{"compound": "chalcopyrite As₂CdGe", "system": "(100) in-plane biaxial strain of -1.2%", "method": "PET-OMat-S (machine-learned potential)", "energy relative to the unstrained cell [meV/atom]": 1.729, "mean in-plane stress, positive in tension [GPa]": -0.894}
{"compound": "Cs2AgBiBr6", "space_group": "Fm-3m", "system": "+1% biaxial strain in the (111) plane", "method": "CHGNet 0.3.0 (machine-learned potential)", "energy relative to the unstrained cell [meV/atom]": 0.321, "mean in-plane stress, positive in tension [GPa]": 0.138}
{"compound": "AgIn2F7", "space_group": "R-3m", "system": "-0.75% uniaxial strain along [0001]", "method": "GGA-PBEsol", "energy relative to the unstrained cell [meV/atom]": 0.280, "uniaxial stress, positive in tension [GPa]": -0.831}
{"compound": "CuAlF6", "space_group": "P-3", "system": "-2.4% biaxial strain in the (0001) plane, other dimensions held", "method": "MACE-MPA-0+D3(BJ) (machine-learned potential)", "energy relative to the unstrained cell [meV/atom]": 3.191, "mean in-plane stress, positive in tension [GPa]": -1.940}
{"compound": "CdHg₄SeTe₄", "space_group": "Imm2", "system": "(001) in-plane biaxial strain of -3%", "method": "HSE", "energy relative to the unstrained cell [meV/atom]": 8.690, "mean in-plane stress, positive in tension [GPa]": -1.393}
{"compound": "AsBa₂GaPd₆", "space_group": "R3̄m", "system": "uniaxially strained by -1.5% along [0001]", "method": "GGA-PBEsol", "energy relative to the unstrained cell [meV/atom]": 1.041, "uniaxial stress, positive in tension [GPa]": -1.048}
{"compound": "N₅Ta₄", "space_group": "I4/m", "system": "(100) in-plane biaxial strain of -1%", "method": "PET-OMAD-S (machine-learned potential)", "energy relative to the unstrained cell [meV/atom]": 4.759, "mean in-plane stress, positive in tension [GPa]": -7.012}
{"compound": "MoO₆W", "system": "2D sheet, in-plane strain: +1%, biaxial", "method": "r²SCAN", "energy relative to the unstrained cell [meV/atom]": 1.970, "mean in-plane stress, positive in tension [N/m]": 2.048}
{"compound": "C₅NbZr₅", "space_group": "C2/m", "system": "uniaxially strained by -0.75% along [001]", "method": "PET-OMAD-S (machine-learned potential)", "energy relative to the unstrained cell [meV/atom]": 0.694, "uniaxial stress, positive in tension [GPa]": -2.198}
{"compound": "monoclinic Cu2GeS3", "space_group": "Cc", "system": "-3% biaxial strain in the (100) plane", "method": "r²SCAN", "remark": "doubtful: two programs disagree under PBEsol", "energy relative to the unstrained cell [meV/atom]": 18.45}
{"compound": "L12 TiCo3", "space_group": "Pm-3m", "system": "-1.5% uniaxial strain along [111]", "method": "PET-OMat-S (machine-learned potential)", "energy relative to the unstrained cell [meV/atom]": 2.581, "uniaxial stress, positive in tension [GPa]": -4.920}
{"compound": "AlCu₂Rh", "space_group": "Pmm2", "system": "(001) in-plane biaxial strain of -1%", "method": "SevenNet-0 (machine-learned potential)", "energy relative to the unstrained cell [meV/atom]": 1.161, "mean in-plane stress, positive in tension [GPa]": -1.403}
{"compound": "Hf₃Se₇SnTe", "space_group": "P3m1", "system": "(0001) in-plane biaxial strain of +2.4%", "method": "r2SCAN+rVV10", "energy relative to the unstrained cell [meV/atom]": 11.57, "mean in-plane stress, positive in tension [GPa]": 2.877}
{"compound": "Ba₄BiO₆", "space_group": "R3̄c", "system": "(101̄0) in-plane biaxial strain of -1.2%", "method": "MACE-MPA-0 (machine-learned potential)", "energy relative to the unstrained cell [meV/atom]": 2.250, "mean in-plane stress, positive in tension [GPa]": -1.550}
{"compound": "STe₂Zn₃", "space_group": "C222", "system": "under biaxial strain of -2.25% in the (001) plane, other dimensions fixed", "method": "GGA-PBEsol", "energy relative to the unstrained cell [meV/atom]": 10.43, "mean in-plane stress, positive in tension [GPa]": -3.457}
{"compound": "AsAu₂PSr₂", "space_group": "P6̄m2", "system": "uniaxially strained by +1.2% along [112̄0]", "method": "WC", "energy relative to the unstrained cell [meV/atom]": 1.283, "uniaxial stress, positive in tension [GPa]": 1.500}
{"compound": "Hf₄N₃", "space_group": "C2/m", "system": "(001) in-plane biaxial strain of -1%", "method": "PET-OMAD-S (machine-learned potential)", "energy relative to the unstrained cell [meV/atom]": 3.003, "mean in-plane stress, positive in tension [GPa]": -3.788}
{"compound": "pyrite-type O₂Pb", "system": "+4.5% strain along the [001] axis, no transverse cell relaxation", "method": "TM", "energy relative to the unstrained cell [meV/atom]": 15.39, "uniaxial stress, positive in tension [GPa]": 8.491}
{"compound": "FLaSe", "space_group": "P6₃/mmc", "system": "(0001) in-plane biaxial strain of -1%", "method": "PET-OMat-S (machine-learned potential)", "energy relative to the unstrained cell [meV/atom]": 2.546, "mean in-plane stress, positive in tension [GPa]": -1.950}
{"compound": "chalcopyrite CdSnAs2", "space_group": "I-42d", "system": "-1.5% biaxial strain in the (001) plane", "method": "mBEEF", "energy relative to the unstrained cell [meV/atom]": 3.248, "mean in-plane stress, positive in tension [GPa]": -1.090}
{"compound": "PdSn3", "space_group": "Cmce", "system": "+3% biaxial strain in the (100) plane", "method": "GGA-PBEsol", "remark": "doubtful", "energy relative to the unstrained cell [meV/atom]": 18.12}
{"compound": "TaAsP", "space_group": "P2/c", "system": "+0.8% uniaxial strain along [010]", "method": "r2SCAN-L", "energy relative to the unstrained cell [meV/atom]": 0.690, "uniaxial stress, positive in tension [GPa]": 1.777}
{"compound": "In₂N₅Sc₃", "space_group": "Immm", "system": "(100) in-plane biaxial strain of +1.5%", "method": "PET-MAD-S 1.6 (machine-learned potential)", "energy relative to the unstrained cell [meV/atom]": 7.024, "mean in-plane stress, positive in tension [GPa]": 6.168}
{"compound": "YMnFeGe2", "space_group": "I-4m2", "system": "+1.5% biaxial strain in the (001) plane, other dimensions held", "method": "LDA", "energy relative to the unstrained cell [meV/atom]": 6.713, "mean in-plane stress, positive in tension [GPa]": 4.567}
{"compound": "PtYb", "space_group": "Pm3̄m", "system": "(111) in-plane biaxial strain of +1.2%", "method": "PET-OMat-S (machine-learned potential)", "energy relative to the unstrained cell [meV/atom]": 3.173, "mean in-plane stress, positive in tension [GPa]": 2.097}
{"compound": "kesterite-type Cu₂Se₄SnZn", "system": "(110) in-plane biaxial strain of +0.75%", "method": "GGA-PBEsol", "energy relative to the unstrained cell [meV/atom]": 0.824, "mean in-plane stress, positive in tension [GPa]": 0.831}
{"compound": "AgGaO₈Se₂", "space_group": "C2/m", "system": "uniaxially strained by +2.4% along [001]", "method": "r²SCAN", "energy relative to the unstrained cell [meV/atom]": 0.684, "uniaxial stress, positive in tension [GPa]": 1.037}
{"compound": "Co₃Ge₂Ni₃Si₄", "space_group": "Pm", "system": "applied [100]–[010] shear of +3.38%", "method": "MACE-MPA-0 (machine-learned potential)", "energy relative to the unstrained cell [meV/atom]": 3.931, "shear stress [GPa]": 3.111}
{"compound": "CSi₅", "space_group": "R32", "system": "(0001) in-plane biaxial strain of +0.5%", "method": "SevenNet-0 (machine-learned potential)", "energy relative to the unstrained cell [meV/atom]": 0.440, "mean in-plane stress, positive in tension [GPa]": 0.846}
{"compound": "C₁₀H₁₄O₄Pt", "space_group": "P1̄", "system": "(001) in-plane biaxial strain of -1%", "method": "r2SCAN+rVV10", "energy relative to the unstrained cell [meV/atom]": 0.142, "mean in-plane stress, positive in tension [GPa]": -0.308}
{"compound": "X2-Sc2SiO5", "space_group": "C2/c", "system": "+0.75% biaxial strain in the (001) plane", "method": "rigid-ion Morse (force field)", "energy relative to the unstrained cell [meV/atom]": 1.160, "mean in-plane stress, positive in tension [GPa]": 2.025}
{"compound": "Ga₂HfMgO₆", "space_group": "R3", "system": "uniaxially strained by +3% along [0001]", "method": "r²SCAN", "energy relative to the unstrained cell [meV/atom]": 6.971, "uniaxial stress, positive in tension [GPa]": 7.188}